Simulation summary

compound; space group; case; functional; remark; calculated energy gap [eV]
Y3PdCu2; P4/mmm; (110) surface, 4.9 Å thin film; mBEEF; -; 0.00
Ni4InSn6; I-42m; (100) surface, 10.1 Å film; HSE06; -; 0.00
Ta6OsRu; P4/mmm; -; LAK; -; 0.00
Pd3S2; R32; (10-11) surface, 17.5 Å thin film; optB88-vdW; -; 0.00
GaBiS2; R-3m; -; HSE06; -; 0.00
ScPd4Au5; P-1; (001) surface, 6.1 Å film; WC; -; 0.00
Ni3AgSn3; Cm; (010) surface, 10.2 Å film; WC; -; 0.00
CdHgSe2; Cm; -; PBEsol; -; 0.00
K2In2I5Br; P1; -; r²SCAN; -; 0.88
MgSm2IrO6; P21/c; -; PBEsol; doubtful; 0.00
MgScNi; -; film with its surfaces parallel to the (001) planes, roughly 8 angstroms thick, using the ordered phase's crystallographic axes; HSEsol+SOC; -; 0.00
Li2Ba2ZrS5; C2/m; (010) surface, 8.0 Å thin film; HSE06; -; 3.07
TiVO4; Pmma; (100) surface, 3.8 Å thin film; HSE06; doubtful; 1.82
Co3Pd2Ni3; R3m; (11-20) surface, 6.4 Å thin film; N12; -; 0.00
LaPdZnGa2; I-4m2; (100) surface, 8.7 Å film; HSE06; -; 0.00
TiNbRu2; P4/mmm; (110) surface, 6.5 Å thin film; HSE06; -; 0.00